Formula, Symmetry, Theory, Result
antipolar orthorhombic ZrO2, -, DD-RSH-CAM with spin-orbit coupling, "calculated bandgap difference (lowest direct − fundamental, DD-RSH-CAM) 0.16 eV"
PuAl4, Imma, r²SCAN, net magnetic moment μ 0.00 μB per atom